According to r²SCAN, an In atom (bonded to 6 O at 2.12 to 2.59 Å) in amorphous In-Zn oxide (In:Zn = 1:2) (defect-free, quenched sample 4) (remark: such values missed their lab check, which had only other elements; a learned potential made the glass; the sign means little, as η is near 1) has a quadrupole coupling C_Q of ¹¹⁵In of -183 MHz and a field-gradient asymmetry η of 0.91.

According to r²SCAN, an In atom (bonded to 5 O; 2.69 Å from the defect) at an O vacancy holding one H (charge -1; as H on metal; the missing O was bonded to 3 In and 1 Zn; nearest metals In at 1.6 Å, In at 2.0 Å, Zn at 2.1 Å, In at 2.7 Å and In at 3.4 Å) in amorphous 5:1:3 indium-gallium-zinc oxide (remark: such values missed their lab check, which had only other elements; a learned potential made the glass; it may ionize in a larger cell; metals trap two of the electrons, and in HSE06 such forms are almost never as stable as charge +1) has a quadrupole coupling C_Q of ¹¹⁵In of -180 MHz and a field-gradient asymmetry η of 0.78.

At the LAK on r²SCAN geometries level, an In atom (bonded to 5 O; 3.37 Å from the defect) at interstitial H (charge -1; as H on metal; nearest metals Ga at 1.6 Å, Zn at 2.7 Å, Ga at 3.1 Å, Ga at 3.2 Å and Zn at 3.3 Å) in amorphous 1:4:1 indium-gallium-zinc oxide (remark: such values missed their lab check, which had only other elements; a learned potential made the glass; usually not the lowest form at this charge) shows a quadrupole coupling C_Q of ¹¹⁵In of 232 MHz.

According to r²SCAN, an In atom (bonded to 6 O; 3.95 Å from the defect) at an O vacancy with one H 2.6 Å away (charge -1; as H on metal; the missing O was bonded to 2 In and 1 Ga; the metals nearest to the vacant site are In at 1.4 Å, In at 1.9 Å, Ga at 2.2 Å, In at 3.4 Å and In at 3.4 Å) in amorphous In-Ga-O with In:Ga = 2:1 (remark: such values missed their lab check, which had only other elements; a learned potential made the glass; metals trap two of the electrons, and in HSE06 such forms are almost never as stable as charge +1; the sign means little, as η is near 1) has a quadrupole coupling C_Q of ¹¹⁵In of 184 MHz and a field-gradient asymmetry η of 0.92.

At the LAK on r²SCAN geometries level, an In atom (bonded to 5 O; 3.67 Å from the defect) at an O vacancy holding one H (charge -1; as H on metal; the missing O was bonded to 3 In and 1 Zn; nearest metals Zn at 1.8 Å, In at 1.9 Å, Zn at 2.0 Å, In at 2.8 Å and In at 3.7 Å) in amorphous In-Zn-O with In:Zn = 1:3 (remark: such values missed their lab check, which had only other elements; a learned potential made the glass; it may ionize in a larger cell; metals trap two of the electrons, and in HSE06 such forms are almost never as stable as charge +1; includes a lasting rearrangement of the glass) shows a quadrupole coupling C_Q of ¹¹⁵In of 189 MHz.

According to r²SCAN, an In atom (bonded to 6 O; 3.59 Å from the defect) at an O vacancy (charge 0; the missing O was bonded to 4 Zn; nearest metals Zn at 1.6 Å, Zn at 1.7 Å, Zn at 1.8 Å, Zn at 2.5 Å and In at 3.0 Å) in amorphous In-Zn oxide (In:Zn = 1:5) (remark: such values missed their lab check, which had only other elements; a learned potential made the glass; it may ionize in a larger cell) has a quadrupole coupling C_Q of ¹¹⁵In of -106 MHz and a field-gradient asymmetry η of 0.88.

According to LAK on r²SCAN geometries, an In atom (bonded to 5 O; to 6 O without the defect; 2.33 Å from the defect) at an O vacancy (charge 0; the missing O was bonded to 1 In, 1 Ga and 1 Zn; nearest metals Zn at 2.1 Å, In at 2.3 Å, Ga at 2.5 Å, Ga at 2.6 Å and Zn at 3.2 Å) in amorphous In-Ga-Zn oxide (In:Ga:Zn = 3:2:1) (remark: such values missed their lab check, which had only other elements; a learned potential made the glass) has a quadrupole coupling C_Q of ¹¹⁵In of 303 MHz.

At the r²SCAN level, an In atom (bonded to 5 O; 2.78 Å from the defect) at an O vacancy holding one H (charge +1; as H on metal; the missing O was bonded to 1 In and 3 Zn; nearest metals Zn at 1.9 Å, Zn at 2.3 Å, Zn at 2.5 Å, In at 2.8 Å and Zn at 3.8 Å) in amorphous 2:1:2 indium-gallium-zinc oxide (remark: such values missed their lab check, which had only other elements; a learned potential made the glass; the sign means little, as η is near 1) shows a quadrupole coupling C_Q of ¹¹⁵In of 328 MHz and a field-gradient asymmetry η of 0.94.